First-principles data

rhombohedral Ta3Ru2 (#166) by PBEsol → bulk modulus 260 GPa
monoclinic BaSnIr2O6 (#12) by r2SCAN → net magnetic moment 0.0 μB per atom
orthorhombic KNa2PO4 (#33) by PBEsol → volume 14 Å³ per atom
trigonal YTiOsO6 (#149) by HSE06 → net magnetic moment 0.0 μB per atom
rhombohedral GeSiTe3 (#148), temperature: 600, bands: hse06, carriers: electrons, doping: 19 by AMSET without the carriers' screening of phonons (r2SCAN's bands fitted to HSE06's, with spin-orbit coupling) → Seebeck coefficient with 10¹⁹ electrons per cm³ at 600 K by AMSET -449 μV/K, peak power factor with electrons at 600 K by AMSET along the best axis 46.3 μW/(cm K²), ratio of the best axis's peak power factor with electrons at 600 K by AMSET to the worst axis's at that doping 6.4
cubic Ni7O8 (#225) by r2SCAN+U → bulk modulus 191 GPa
D03 FeCo3 by r2SCAN+DMFT at 600 K with a fixed double counting → resistivity's change with a tenth of the assumed scattering rate 15 %, paramagnet's power factor at 600 K by DMFT 0.3 μW/(cm K²), paramagnet's electronic thermal conductivity at 600 K by DMFT 24.2 W/(m K)
β-barium orthotitanate by r2SCAN with the gap of HSE06, with independent particles → highest principal long-wave refractive index 1.93, energy of the single oscillator that stands for its dispersion 9.6 eV
orthorhombic AlOF (aluminum oxyfluoride) (#63), (121) surface plane by r2SCAN → surface energy 1.2 J/m²
Ca2HgAsP (Cmc21), temperature: 300 by Boltzmann equation in r2SCAN+rVV10 → mean lattice thermal conductivity at 300 K by the Boltzmann equation in r2SCAN 0.69 W/(m K), lattice thermal conductivity in its worst direction at 300 K by the Boltzmann equation in r2SCAN 0.50 W/(m K), ratio of the best direction's lattice thermal conductivity to the worst's at 300 K by the Boltzmann equation in r2SCAN 1.71, mean width of the phonons, as a share of their frequency, in r2SCAN with dispersion forces at 300 K 7.0 %, share of the lattice thermal conductivity that is tunnelling between modes in r2SCAN with dispersion forces at 300 K 26 %
monoclinic Ca11Fe2N10 (010) surface (#8) by r2SCAN → ionization potential 2.0 eV
K2NiO2 (Immm) by r2SCAN+U → net magnetic moment 0.0 μB per atom